NbTa2Fe3 in P4/mmm was studied in OFR2, where its total magnetic moment per atom equals 0.46 μB/atom.
Within PBEsol, rhombohedral GaMn4Ge3 in #146 is found to have a total magnetic moment per atom of 0.81 μB/atom.
tetragonal Pd3CoTi8 in #123 was studied in PBEsol, where its total magnetic moment per atom equals 0.03 μB/atom.
tetragonal Fe2SmC2 in #139 was studied in v2-sregTM, where its total magnetic moment per atom equals 1.03 μB/atom.
NiVO4 in P2/c (-2.25% uniaxial strain along [010]) was studied in r²SCAN, where its total magnetic moment per atom equals 0.17 μB/atom.
MnRu2As in P4/mmm (spins 120° spiral) was studied in r²SCAN, where its total magnetic moment per atom equals 0.00 μB/atom.
Within HSEsol, orthorhombic Au2NiCo3Mn2N in #42 (-2.25% (001) biaxial strain) is found to have a total magnetic moment per atom of 1.57 μB/atom.
trigonal Sn2Co4Fe3 in #164 (in the Fe3Co4Ge2 lattice) was studied in EV93, where its total magnetic moment per atom equals 1.43 μB/atom.
Within rVV10, monoclinic C10H24N2NiO6 in #5 (P = 3 GPa) is found to have a total magnetic moment per atom of 0.05 μB/atom.
Within MS1, orthorhombic IrUSi2 in #71 is found to have a total magnetic moment per atom of 0.44 μB/atom.
tetragonal Ru2GdKO6 in #123 (in the KLaRu2O6 lattice) was studied in LAK (remark: doubtful: the cells may be in different spin or electronic states, so their differences needn't come from the stated change), where its total magnetic moment per atom equals 1.10 μB/atom.
Mn2FePt2CoAl2 in P-4m2 was studied in vdW-DF-cx, where its total magnetic moment per atom equals 1.13 μB/atom.
monoclinic Ga2CoSr2O6 in #12 was studied in r²SCAN, where its total magnetic moment per atom equals 0.27 μB/atom.
tetragonal AlSnMn2 in #123 was studied in LDA, where its total magnetic moment per atom equals 1.24 μB/atom.
CaFeSb2O6 in R3 was studied in vdW-DF-C09, where its total magnetic moment per atom equals 0.40 μB/atom.
cubic SnIrCoMg in #216 was studied in r²SCAN, where its total magnetic moment per atom equals 0.28 μB/atom.
Within MGGAC, trigonal FeAcO6I in #149 is found to have a total magnetic moment per atom of 0.44 μB/atom.
cubic HoGa2 (holmium digallide) in #227 was studied in PBEsol, where its total magnetic moment per atom equals 1.18 μB/atom.
tetragonal Co8Cr in #139 (+1.6% strain applied along the [100] axis) was studied in PBEsol (remark: doubtful), where its total magnetic moment per atom equals 0.98 μB/atom.
Within PBEsol, trigonal Pd2Ni3Co in #156 (in the CoNi3Cu2 lattice) is found to have a total magnetic moment per atom of 0.65 μB/atom.
Within HSE06, orthorhombic SnFeNa2S4 in #42 (in the Ag2FeSnS4 lattice) is found to have a total magnetic moment per atom of 0.00 μB/atom.
Ru2Mn in P-3m1 was studied in TM (remark: not the ground state), where its total magnetic moment per atom equals 1.00 μB/atom.
monoclinic Au4PtCr3 in #10 was studied in r²SCAN, where its total magnetic moment per atom equals 0.00 μB/atom.
Within HSE06, hexagonal CoPt2TiGe2 in #187 is found to have a total magnetic moment per atom of 0.36 μB/atom.